Q: What does HSE06 ΔSCF on r2SCAN+rVV10 geometries give for a C atom (bonded to H, N and 2 C; C-N 1.46 Å, C-C 1.52 to 1.53 Å) of gaseous N,N'-diisopropylformamidine (HiPr-fmd) (isolated molecule)?
A: The core-level C 1s binding energy (from the vacuum level, calibrated to one measured line) is 291.55 eV and the core-level C 1s binding-energy shift (relative to C bonded to 4 H in gaseous CH4) is 0.71 eV.

Task: estimate the PBEsol ΔSCF on r2SCAN+rVV10 geometries result for a C atom (bonded to 2 H and 2 C; one of 2 alike) of intact adsorbed butanal on dried non-crystalline SiO2 with strained, surface-exposed Si and free OH at an areal density of 1.4 nm⁻² (coverage 0.69 per nm²) (remark: its lab check passed, but had no case like this; one small patch, and a learned potential made the glass; the surface is metastable, as it has a lower form; at best metastable, as a reacted form is lower).
Answer: core-level C 1s binding energy (from the vacuum level of the adsorbate-free surface, calibrated to one measured line) 291.86 eV

Q: What does PBEsol ΔSCF on r2SCAN+rVV10 geometries give for a C atom (bonded to 2 H, C and S) of intact adsorbed EtSH on TaN(100) (cubic, clean, distorted) (coverage 0.65 per nm²) (remark: its lab check passed, but had no case like this; the thin slab distorts; the surface is metastable, as it has a lower form; the slab is probably too thin, so it may be 0.4 eV off)?
A: The core-level C 1s binding energy (from the Fermi level, calibrated to one measured line) is 286.17 eV.

Q: What does PBEsol ΔSCF on r2SCAN+rVV10 geometries give for a C atom (bonded to O and 3 C) of intact adsorbed tBuOH on amorphous Al2O3 with 7.2 OH per nm² (coverage 0.90 per nm²) (remark: one small patch, and a learned potential made the glass; the surface is metastable, as it has a lower form)?
A: The core-level C 1s binding energy (from the vacuum level of the adsorbate-free surface, calibrated to one measured line) is 292.83 eV.

Task: estimate the r2SCAN ΔSCF on r2SCAN+rVV10 geometries result for a C atom (bonded to 3 H and C) of intact adsorbed EtOH on bare (010) surface of NiSi (space group Pnma, b < a and b < c) (coverage 0.89 per nm²) (remark: its lab check passed, but had no case like this; the thin slab distorts; the surface is metastable, as it has a lower form; the hole is probably overscreened in this small cell).
Answer: core-level C 1s binding energy (from the Fermi level, calibrated to one measured line) 285.62 eV

Task: estimate the r2SCAN ΔSCF on r2SCAN+rVV10 geometries result for a C atom (in CO; bonded to O, and to Ir of the surface) of reacted CoCp(CO)2 (split into C6H5CoO (on Ir) and CO (on Ir)) on Ir(111), with a quarter layer of O in fcc hollows (2×2) (coverage 0.98 per nm²) (remark: its lab check passed, but had no case like this; other products may be lower).
Answer: core-level C 1s binding energy (from the Fermi level, calibrated to one measured line) 286.19 eV

Q: What does RPBE ΔSCF on r2SCAN+rVV10 geometries give for a C atom (in C5H5; bonded to H and 2 C, and to Co of the surface; one of 5 alike) of reacted MgCp2 (split into C5H5Mg (on Co) and C5H5 (on Co)) on bare Co(0001) (coverage 1.19 per nm²) (remark: its lab check passed, but had no case like this; other products may be lower)?
A: The core-level C 1s binding energy (from the Fermi level, calibrated to one measured line) is 284.01 eV.

Q: What does HSE06 ΔSCF on r2SCAN+rVV10 geometries give for a C atom (in C2H5S; bonded to 2 H, C and S) of reacted EtSH (split into C2H5S (on Zn) and H (on O)) on hydroxylated (0001) surface of wurtzite ZnO with 5.6 bridging OH groups per nm² (coverage 0.92 per nm²) (remark: its lab check passed, but had no case like this; the slab has an unscreened polarization field; the slab's own field lowers the top's lines by roughly 0.2 eV against the substrate's; other products may be lower)?
A: The core-level C 1s binding energy (from the vacuum level of the adsorbate-free surface, calibrated to one measured line) is 288.90 eV.

Q: What does RPBE ΔSCF on r2SCAN+rVV10 geometries give for a C atom (bonded to O and 2 C, and to Si of the surface) of intact adsorbed hexafluoroacetylacetone (enol) on CoSi2(111) without adsorbates, its outer trilayer consisting of one Co plane between two Si planes (coverage 0.91 per nm²) (remark: its lab check passed, but had no case like this)?
A: The core-level C 1s binding energy (from the Fermi level, calibrated to one measured line) is 285.52 eV.

Task: estimate the PBEsol ΔSCF on r2SCAN+rVV10 geometries result for a C atom (bonded to H and 2 O) of intact adsorbed HCOOH on Ru(0001)-(2×2) with 0.25 ML of O in hcp sites (coverage 0.99 per nm²).
Answer: core-level C 1s binding energy (from the Fermi level, calibrated to one measured line) 287.34 eV

Q: What does RPBE ΔSCF on r2SCAN+rVV10 geometries give for a C atom (bonded to H and 2 C) of intact adsorbed Pt(MeCp)Me3 on bare Mo(110) (coverage 0.89 per nm²) (remark: its lab check passed, but had no case like this; partly dissociated, with a bond stretched by over 18%)?
A: The core-level C 1s binding energy (from the Fermi level, calibrated to one measured line) is 283.72 eV.

Q: What does r2SCAN ΔSCF on r2SCAN+rVV10 geometries give for a C atom (bonded to H and 2 C; one of 2 alike) of gaseous bis(acetylacetonato)nickel (Ni(acac)2) (isolated molecule) (remark: its lab check passed, but lacked some of these elements)?
A: The core-level C 1s binding energy (from the vacuum level, calibrated to one measured line) is 289.42 eV, the core-level C 1s binding-energy shift (relative to C bonded to 4 H in gaseous CH4) is -1.42 eV, the initial-state part of the C 1s shift (relative to C bonded to 4 H in gaseous CH4) is 0.19 eV and the final-state (screening) part of the C 1s shift (relative to C bonded to 4 H in gaseous CH4) is -1.61 eV.

Task: estimate the r2SCAN ΔSCF on r2SCAN+rVV10 geometries result for a C atom (in C8H10O2Ru; bonded to 3 C and Ru; one of 2 alike) of the adsorbed product of the step Ru(dmbd)(CO)3 → Ru(dmbd)(CO)2* + CO* (dmbd = 2,3-dimethylbutadiene) on pristine rhodium (111) substrate (coverage 1.01 per nm²) (remark: its lab check passed, but had no case like this; the product may have lower forms; a charge-transfer final state, so the main line may lie higher).
Answer: core-level C 1s binding energy (from the Fermi level, calibrated to one measured line) 284.44 eV

Task: estimate the RPBE ΔSCF on r2SCAN+rVV10 geometries result for a C atom (bonded to 3 H and C; one of 4 alike) of gaseous tetrakis(ethylmethylamido)hafnium (Hf(NEtMe)4) (isolated molecule) (remark: its lab check passed, but lacked some of these elements).
Answer: core-level C 1s binding energy (from the vacuum level, calibrated to one measured line) 290.06 eV and core-level C 1s binding-energy shift (relative to C bonded to 4 H in gaseous CH4) -0.78 eV

Q: What does r2SCAN ΔSCF on r2SCAN+rVV10 geometries give for a C atom (bonded to 3 H and C; C-C 1.50 Å) of gaseous acetylacetone (enol) (Hacac) (isolated molecule)?
A: The core-level C 1s binding energy (from the vacuum level, calibrated to one measured line) is 290.88 eV, the core-level C 1s binding-energy shift (relative to C bonded to 4 H in gaseous CH4) is 0.04 eV, the initial-state part of the C 1s shift (relative to C bonded to 4 H in gaseous CH4) is 0.69 eV and the final-state (screening) part of the C 1s shift (relative to C bonded to 4 H in gaseous CH4) is -0.65 eV.

Task: estimate the r2SCAN ΔSCF on r2SCAN+rVV10 geometries result for a C atom (bonded to 2 H and 2 C; one of 2 alike) of gaseous butane (isolated molecule).
Answer: core-level C 1s binding energy (from the vacuum level, calibrated to one measured line) 290.49 eV, core-level C 1s binding-energy shift (relative to C bonded to 4 H in gaseous CH4) -0.35 eV, initial-state part of the C 1s shift (relative to C bonded to 4 H in gaseous CH4) 0.35 eV and final-state (screening) part of the C 1s shift (relative to C bonded to 4 H in gaseous CH4) -0.70 eV

Q: What does RPBE ΔSCF on r2SCAN+rVV10 geometries give for a C atom (bonded to 2 H, and to 3 Cu of the surface) of intact adsorbed CH2 on pristine copper (111) substrate (coverage 1.14 per nm²)?
A: The core-level C 1s binding energy (from the Fermi level, calibrated to one measured line) is 282.72 eV.

Task: estimate the r2SCAN ΔSCF on r2SCAN+rVV10 geometries result for a C atom (in C5O5W; bonded to O and W, and to 3 W of the surface; C-O 1.38 Å, C-W 2.25 Å, C-surface W 2.09 to 2.27 Å) of reacted W(CO)6 (split into C5O5W (on W) and CO (on W)) on pristine tungsten (110) substrate (coverage 0.88 per nm²) (remark: its lab check passed, but had no case like this; other products may be lower).
Answer: core-level C 1s binding energy (from the Fermi level, calibrated to one measured line) 284.32 eV

Task: estimate the HSE06 ΔSCF on r2SCAN+rVV10 geometries result for a C atom (bonded to 2 H, N and C; one of 6 alike) of gaseous tris(diethylamido)aluminium (Al(NEt2)3) (isolated molecule) (remark: its lab check passed, but lacked some of these elements).
Answer: core-level C 1s binding energy (from the vacuum level, calibrated to one measured line) 290.88 eV and core-level C 1s binding-energy shift (relative to C bonded to 4 H in gaseous CH4) 0.04 eV

Task: estimate the HSE06 ΔSCF on r2SCAN+rVV10 geometries result for a C atom (in C5H8InO3; bonded to 3 H and C; one of 2 alike) of the adsorbed product of the step O-In(acac)2* + H2O → O-In(OH)(acac)* + Hacac (earlier: In(acac)3 binds at O-H and loses acac as Hacac) on a-InGaZnO4 with OH coverage of 6.9 nm⁻² (coverage 0.86 per nm²) (remark: its lab check passed, but had no case like this; one small patch, and a learned potential made the glass; the surface is metastable, as it has a lower form; the product may have lower forms).
Answer: core-level C 1s binding energy (from the vacuum level of the adsorbate-free surface, calibrated to one measured line) 289.82 eV

Q: What does PBEsol ΔSCF on r2SCAN+rVV10 geometries give for a C atom (in C4O4W; bonded to O and W, and to Ru of the surface) of reacted W(CO)6 (split into C4O4W (on Al and Ru) and 2 × CO (on Ru)) on clean RuAl(110) surface (coverage 1.00 per nm²) (remark: its lab check passed, but had no case like this; other products may be lower)?
A: The core-level C 1s binding energy (from the Fermi level, calibrated to one measured line) is 285.27 eV.

Q: What does PBEsol ΔSCF on r2SCAN+rVV10 geometries give for a C atom (bonded to H and 2 C; one of 3 alike) of intact adsorbed pyridine on a-HfO2 with OH coverage of 6.7 nm⁻² (coverage 0.84 per nm²) (remark: its lab check passed, but had no case like this; one small patch, and a learned potential made the glass)?
A: The core-level C 1s binding energy (from the vacuum level of the adsorbate-free surface, calibrated to one measured line) is 289.96 eV.

Q: What does RPBE ΔSCF on r2SCAN+rVV10 geometries give for a C atom (bonded to H, 2 C and Y; C-C 1.41 to 1.42 Å, C-Y 2.65 Å; one of 6 alike) of gaseous tris(methylcyclopentadienyl)yttrium (Y(MeCp)3) (isolated molecule) (remark: its lab check passed, but lacked some of these elements)?
A: The core-level C 1s binding energy (from the vacuum level, calibrated to one measured line) is 289.33 eV and the core-level C 1s binding-energy shift (relative to C bonded to 4 H in gaseous CH4) is -1.51 eV.

Task: estimate the RPBE ΔSCF on r2SCAN+rVV10 geometries result for a C atom (bonded to 3 H and C; one of 4 alike) of intact adsorbed SiH3(NiPr2) on clean TiN(100) surface (coverage 0.86 per nm²) (remark: its lab check passed, but had no case like this; the hole is probably overscreened in this small cell; a charge-transfer final state, so the main line may lie higher).
Answer: core-level C 1s binding energy (from the Fermi level, calibrated to one measured line) 286.09 eV

Q: What does PBEsol ΔSCF on r2SCAN+rVV10 geometries give for a C atom (bonded to H and 2 C; C-C 1.39 to 1.40 Å; one of 2 alike) of gaseous aniline (isolated molecule)?
A: The core-level C 1s binding energy (from the vacuum level, calibrated to one measured line) is 289.96 eV and the core-level C 1s binding-energy shift (relative to C bonded to 4 H in gaseous CH4) is -0.88 eV.

Q: What does RPBE ΔSCF on r2SCAN+rVV10 geometries give for a C atom (bonded to 3 H and C; C-C 1.52 Å; one of 2 alike) of gaseous N,N'-diisopropylacetamidine (HiPr-amd) (isolated molecule)?
A: The core-level C 1s binding energy (from the vacuum level, calibrated to one measured line) is 289.84 eV and the core-level C 1s binding-energy shift (relative to C bonded to 4 H in gaseous CH4) is -1.00 eV.

Q: What does HSE06 ΔSCF on r2SCAN+rVV10 geometries give for a C atom (in C4H10AlO; bonded to 3 H and Al) of reacted AlMe2(OiPr) (split into C4H10AlClO (with Cl from the slab, with no bond to the surface) and CH3 (on Si)) on Si(100)-(2×1), with one Cl on each dimer atom (coverage 0.85 per nm²) (remark: its lab check passed, but had no case like this; other products may be lower)?
A: The core-level C 1s binding energy (from the vacuum level of the adsorbate-free surface, calibrated to one measured line) is 289.05 eV.

Task: estimate the PBEsol ΔSCF on r2SCAN+rVV10 geometries result for a C atom (bonded to 3 H and C; one of 8 alike) of intact adsorbed Ti(OiPr)4 on β-Si3N4(0001) surface with 6.0 NH2 and 6.0 NH groups per nm² (coverage 0.67 per nm²) (remark: its lab check passed, but had no case like this).
Answer: core-level C 1s binding energy (from the vacuum level of the adsorbate-free surface, calibrated to one measured line) 289.04 eV

Q: What does PBEsol ΔSCF on r2SCAN geometries give for the mean line of the regular C atoms inside the electrode in a stack of monoclinic HfO2(001) slab confined between the (001) faces of two Ti3AlC electrodes (remark: one small model of the interface)?
A: The core-level C 1s binding energy (from the Fermi level, calibrated to one measured line) is 282.34 eV.

Task: estimate the PBEsol ΔSCF on r2SCAN+rVV10 geometries result for a C atom (bonded to 3 H and C; one of 3 alike) of gaseous triethylgallium (GaEt3) (isolated molecule) (remark: its lab check passed, but lacked some of these elements).
Answer: core-level C 1s binding energy (from the vacuum level, calibrated to one measured line) 290.34 eV and core-level C 1s binding-energy shift (relative to C bonded to 4 H in gaseous CH4) -0.50 eV

Q: What does HSE06 ΔSCF on r2SCAN+rVV10 geometries give for a C atom (bonded to 3 C) of gaseous ethylbenzene (PhEt) (isolated molecule)?
A: The core-level C 1s binding energy (from the vacuum level, calibrated to one measured line) is 290.26 eV and the core-level C 1s binding-energy shift (relative to C bonded to 4 H in gaseous CH4) is -0.58 eV.

Q: What does RPBE ΔSCF on r2SCAN+rVV10 geometries give for a C atom (bonded to H and 2 C; the highest in binding energy of 3 such; one of 2 alike) of gaseous toluene (isolated molecule)?
A: The core-level C 1s binding energy (from the vacuum level, calibrated to one measured line) is 290.06 eV and the core-level C 1s binding-energy shift (relative to C bonded to 4 H in gaseous CH4) is -0.78 eV.